## Cu1 Pd5 Sn2 (Pbam), neutral Sn antisite on the Pd site (site 2 of 3), 32-atom supercell
TM results
electronic density of states near the Fermi level (within about 0.4 eV): 0.417 states/eV per atom

## TiBi2 (Fddd)
HSE06 results
electronic density of states near the Fermi level (within about 0.4 eV): 0.407 states/eV per atom

## N5 Sc4 Zr1 (010) (Immm), thickness t = 8.9 Å
HSE12s results
remark: doubtful: it includes the strain energy of another functional's geometry
surface energy per unit area: 1.47 J/m^2

## Co2 Ni2 Ru1 (100) (C2/m), thickness t = 7.2 Å
PBEsol results
electronic density of states near the Fermi level (within about 0.2 eV): 1.645 states/eV per atom
spin polarisation in the vicinity of the Fermi level: -37.22 %
maximum atom-resolved spin moment: 1.610 μB

## H1 Na1 Sb2 Sr3 (Immm)
HISS results
calculated lowest direct bandgap: 1.864 eV

## Mo1 Nb1 Si1 (P-62m)
r2SCAN results
electronic density of states near the Fermi level (within about 0.2 eV): 0.371 states/eV per atom

## Ca3 La1 Ni8 (R3m), neutral Ni monovacancy (site 1 of 4), 36-atom supercell
r2SCAN results
electronic density of states near the Fermi level (within about 0.4 eV): 0.752 states/eV per atom

## kesterite Cu<sub>2</sub>ZnSnS<sub>4</sub>, Hf on the Zn site, 1 in every 5 substituted
PBEsol results
substitutional energy: -0.17 eV

## RuBiO4 (P21/c), (001) surface, 3.7 Å film
MACE-MPA-0 (machine-learned potential) results
surface energy per unit area: 0.48 J/m^2

## Ge1 Mg2 O8 Sn2 (C2/m)
r2SCAN+rVV10 results
enthalpy of formation: -2.15 eV per atom

## Cu3 Ni3 S8 (R-3m), Li on the Cu site (6-fold site), 1 in every 6 substituted
WC results
remark: doubtful: it includes the strain energy of another functional's geometry
substitutional energy: -0.91 eV

## Sr3FeN3 (P63/m), Bi substituting for Sr, 1 in 12
PBEsol+DMFT results
largest long-lived d-shell local moment in the paramagnetic state: 2.114 μB
largest equal-time local magnetic moment of any d shell: 2.506 μB

## orthorhombic EuI<sub>2</sub> (001) (Pbca), thickness t = 8.1 Å
HSE06 results
IP: 4.77 eV

## Ti2Rh (I4/mmm), (110) surface, 4.3 Å film
PBEsol results
WF: 4.22 eV

## Cu1 Ni1 Y1, (110) thin film, thickness t ≈ 9 Å (ordered-cell indices), Zn substitution at the outermost Cu sites
PBEsol results
calculated VBM–CBM gap: 0.00 eV

## Nb2 S8 V1 W1 (Pmm2)
PBEsol+DMFT results
largest long-lived d-shell local moment in the paramagnetic state: 0.336 μB
largest equal-time local magnetic moment of any d shell: 1.813 μB

## Fe2CoPt3 (P4/mmm)
r2SCAN results
enthalpy of formation: -0.28 eV per atom

## Ti3Cu (Pm-3m), Ta substituting for Ti, 1 in 24
PBEsol results
substitutional energy: 0.11 eV

## Na5CuO2S (P4/mmm), Ag substituting for Cu, 1 in 4
r2SCAN results
lattice parameter along the a axis: 4.508 angstrom
cell parameter along the c axis: 8.226 angstrom
average nearest-neighbor distance at the 2-coordinate dopant site: 1.990 angstrom
relative change in mean atomic volume: 1.293 %

## Fe4 Mn3 (R3), Al on the Fe site (site 2 of 2), 1 in every 20 substituted
r2SCAN results
remark: doubtful: the cells may be in different spin or electronic states, so their differences needn't come from the stated change
lattice parameter along the a axis: 11.06 angstrom
cell parameter along the c axis: 2.514 angstrom
average nearest-neighbor distance at the 8-coordinate dopant site: 2.584 angstrom
relative change in mean atomic volume: 13.27 %

## S4 Sn1 Zr1 (P2<sub>1</sub>), vanadium on the Zr site, 1 in every 4 substituted
LDA results
total spin moment per cell: 0.999 μB
maximum atom-resolved spin moment: 0.800 μB

## Br4 Na2 Sn1 (Cmmm), neutral Br monovacancy (5-fold site), 28-atom supercell
PBEsol results
total spin moment per cell: 1 μB
maximum atom-resolved spin moment: 0.329 μB

## Ba1 Ca1 O8 Ru2 (R-3), neutral H at an interstitial site, 36-atom supercell, referenced to the pure elements
r2SCAN results
defect formation energy: -0.52 eV

## Mo2 S8 Ta1 V1 (P-6m2), neutral S monovacancy (site 1 of 4), 36-atom supercell, referenced to the pure elements
rVV10 results
defect formation energy: 3.03 eV

## Al3 Ga4 In1 N8 (P3m1), neutral In antisite on the Ga site (site 1 of 4), 48-atom supercell
sX-LDA results
calculated largest energy gap near the Fermi level: 1.711 eV
calculated gap between the highest occupied and lowest unoccupied levels: 1.711 eV

## Al4 Mg1 Sr1 (10-10) (P6/mmm), thickness t = 16.1 Å
r2SCAN results
WF: 4.08 eV

## Y2Sn3Sb (I41/amd)
HSE06 results
electronic density of states near the Fermi level (within about 0.4 eV): 0.307 states/eV per atom

## C3 Hf3 N2 Nb2, (110) thin film, thickness t ≈ 9 Å (ordered-cell indices), Si substitution at the outermost C sites
r2SCAN results
WF: 4.49 eV

## Mo8 Nb1 (110) (I4/mmm), thickness t = 6.7 Å
PBEsol results
WF: 4.81 eV

## BaAgInP2 (C2/m)
PET-OMat-S (machine-learned potential) results
remark: without LO-TO splitting
highest optical phonon frequency at Γ: 299 cm^-1

## F6 Sr1 Zn2 (P-31m)
BEEF-vdW results
remark: doubtful
orientationally averaged effective hole mass (harmonic average): 4.980 m_0

## Ti6InGaSe (F-43m)
r2SCAN results
remark: doubtful: the gap is so narrow that the bands may be inverted
electron band mass: 1.13 m_0